Crystal, System, Functional, Remark, Mean In ECoN, Mean distance from In to its bonded neighbours [angstrom], Mean net atomic charge of In from Bader analysis [e], In–In NN distance [angstrom], Shortest In–V_O distance [angstrom], Mean Δ(bond vector) far from dopants [angstrom]
a free-standing (110) film of 6 cation layers cut from rutile (P42/mnm) SnO2, "2×1 cell, bare, doped with 2 In for Sn and 1 O vacancy per 43 Å² cell, dopants in the middle layers", r2SCAN+rVV10, not checked against measurements, 5.0, 2.082, 1.94, 3.55, 2.14, 0.05